{"compound": "rhombohedral LaYCF", "space_group": "R3m", "system": "1 + 1 superlattice", "method": "WC", "mean density of states in a window of roughly ±0.4 eV centred on E_F [states/eV per atom]": 0.348}
{"compound": "tungsten telluride (WTe₂)", "system": "sheet, two layers, parallel, Te over a hollow", "method": "HSE06", "computed energy gap [eV]": 1.57}
{"compound": "orthorhombic TiSnO₄", "space_group": "Cmmm", "system": "1 + 1 superlattice", "method": "PBE", "G_VRH [GPa]": 97.85, "Young's modulus (Voigt–Reuss–Hill average) [GPa]": 251.1, "ν_H": 0.283, "longitudinal acoustic velocity (polycrystalline average) [km/s]": 7.666, "polycrystalline transverse sound velocity [km/s]": 4.217, "Debye temperature from elastic constants [K]": 618.2}
{"compound": "CuAu-ordered Ga₂PAs", "method": "PBEsol", "harmonic mean of the directional hole effective masses [mₑ]": 0.143}
{"compound": "Bi₂SeTe₂", "system": "sheet, two layers, turned 180°, Te over Se", "method": "rev-vdW-DF2", "remark": "doubtful", "CBM depth below vacuum [eV]": 5.43}
{"compound": "indium(III) sulfide (In₂S₃)", "system": "sheet, two layers, turned 180°, S over S", "method": "PBE", "computed smallest direct gap [eV]": 1.038}
{"compound": "rhombohedral LiBiSn₂O₆", "space_group": "R3", "method": "MACE-MPA-0 (machine-learned potential)", "elastic stiffness constant C44 [GPa]": 52.00, "maximum phonon frequency at Γ (simulation cell) [cm^-1]": 648.8, "ν_H": 0.283, "longitudinal acoustic velocity (polycrystalline average) [km/s]": 5.005, "polycrystalline transverse sound velocity [km/s]": 2.754, "Debye temperature from elastic constants [K]": 389.0}
{"compound": "monoclinic Zr₂CN", "space_group": "C2/m", "method": "PBE", "formation energy per atom [eV atom⁻¹]": -1.38}
{"compound": "hexagonal sodium bismuthide", "space_group": "P6₃/mmc", "method": "PBEsol", "formation energy per atom [eV atom⁻¹]": -0.38, "experiment": "formation enthalpy = -191 kJ/mol"}
{"compound": "orthorhombic MgZnSe₂", "space_group": "Pmc2₁", "system": "1 + 1 superlattice", "method": "PBEsol", "mass per unit volume [g/cm^3]": 4.235, "mean nearest-neighbour distance [Å]": 2.474, "unit cell dimension a [Å]": 4.081, "b [Å]": 7.120, "c-axis lattice parameter [Å]": 6.683, "average bond length from Zn to its 4 closest atoms [Å]": 2.455}
{"compound": "trigonal In₂AlGaSSe₃", "space_group": "P3m1", "system": "2 + 2 superlattice", "method": "PBE+D3(BJ)", "volume per atom [Å³ per atom]": 25.9}
{"compound": "Al₂PbGeI₂", "system": "sheet, two layers, turned 180°, I over Al", "method": "PBE+D3(BJ)", "mean density of states in a window of roughly ±0.2 eV centred on E_F [states/eV per atom]": 0.342, "bilayer binding energy [J/m²]": 0.275}
{"compound": "orthorhombic NaAuO", "space_group": "Cmme", "method": "AM05", "remark": "doubtful", "harmonic mean of the directional hole effective masses [mₑ]": 1.574}
{"compound": "TaSTe", "system": "sheet, two layers, parallel, S over Ta", "method": "PBEsol", "mean density of states in a window of roughly ±0.2 eV centred on E_F [states/eV per atom]": 0.753}
{"compound": "monoclinic yttrium niobate (YNbO₄)", "space_group": "P2₁", "method": "MACE-MPA-0 (machine-learned potential)", "formation energy per atom [eV atom⁻¹]": -3.17}
{"compound": "chalcopyrite copper gallium selenide", "method": "r2SCAN", "electron effective mass [mₑ]": 0.06}
{"compound": "orthorhombic Ta₃Nb₃As₂P₄", "space_group": "Imm2", "system": "1 + 1 superlattice", "method": "SevenNet-0 (machine-learned potential)", "formation energy per atom [eV atom⁻¹]": -0.79}
{"compound": "orthorhombic InAlAsP", "space_group": "Pmm2", "method": "PBE", "formation energy per atom [eV atom⁻¹]": -0.38}
{"compound": "2H-copper gallium oxide", "space_group": "P6₃/mmc", "method": "optB88-vdW", "electron effective mass [mₑ]": 0.47}
{"compound": "rhombohedral Ba₂TaSnO₆", "space_group": "R3̄m", "system": "2 + 2 superlattice", "method": "MACE-MPA-0 (machine-learned potential)", "G_VRH [GPa]": 54.83, "Young's modulus (Voigt–Reuss–Hill average) [GPa]": 134.4, "ν_H": 0.226, "longitudinal acoustic velocity (polycrystalline average) [km/s]": 4.627, "polycrystalline transverse sound velocity [km/s]": 2.753, "Debye temperature from elastic constants [K]": 364.9}
{"compound": "trigonal TaNbSeSTe₂", "space_group": "P3m1", "system": "1 + 1 superlattice", "method": "LDA", "remark": "doubtful: the average over energy may be far from the value at the Fermi level itself, and can even change the other way", "mean density of states in a window of roughly ±0.4 eV centred on E_F [states/eV per atom]": 0.740}
{"compound": "trigonal H₂CaCdO₂Cl₂", "space_group": "P3m1", "system": "1 + 1 superlattice", "method": "r2SCAN+D3(BJ)", "remark": "doubtful", "harmonic mean of the directional hole effective masses [mₑ]": 1.885}
{"compound": "WS2", "system": "sheet, two layers, turned 180°, S over S", "method": "HSE06@PBE", "E_vac − E_VBM [eV]": 5.71}
{"compound": "InGaAl2P4", "space_group": "P-4m2", "system": "3 + 3 superlattice", "method": "PBE", "computed energy gap [eV]": 1.49}